Simulation summary

Crystal & Symmetry & Case & Method & Remark & Result \\
\hline
In2Te3 & - & sheet, +0.75% biaxial strain in its plane & revPBE & - & vacuum work function 5.06 eV \\
Hf$_{2}$O$_{8}$SiTi & #119 & shear strain of +3.6% between the [110] and [001] directions & DFT-PBEsol & doubtful & hole eff. mass (directional harmonic avg.) 5.027 mₑ \\
wolframite-type NbO$_{4}$Sc & #13 & - & MACE-MPA-0 (machine-learned potential) & - & Hill shear modulus 61.44 GPa; Young's modulus (Voigt–Reuss–Hill average) 163.0 GPa; Poisson's ratio (Voigt–Reuss–Hill average) 0.326; longitudinal wave speed c$_{L}$ in a polycrystal 7.174 km s⁻¹; S-wave velocity of the polycrystalline material 3.643 km s⁻¹; Θ$_{D}$ (elastic) 530.0 K \\
TaAs & I41md & - & PET-OMat-S (machine-learned potential) & - & Hill shear modulus 94.08 GPa; Young's modulus (Voigt–Reuss–Hill average) 239.3 GPa; single-crystal elastic constant C11 276.9 GPa; single-crystal elastic constant C12 157.0 GPa; single-crystal elastic constant C13 119.2 GPa; single-crystal elastic constant C33 241.8 GPa \\
AsIn$_{2}$Sb & #115 & - & rSCAN & - & mean atomic volume 31.7 Å^3/atom \\
Cd$_{2}$MgS$_{5}$Zn$_{2}$ & #160 & at 2 GPa & DFT-PBE & - & hole eff. mass (directional harmonic avg.) 0.473 mₑ \\
pyrite-type RuS2 & Pa-3 & started as P1 & DFT (LDA) & doubtful: it includes the strain energy of another functional's geometry & ΔE relative to the pyrite structure 0.050 meV per atom \\
Mo4S4Se3Te & Pm & - & GFN1-xTB (tight binding) & doubtful: it relaxed to a cell whose proportions differ from the given one's by over 8% & hole eff. mass (directional harmonic avg.) 1.219 mₑ \\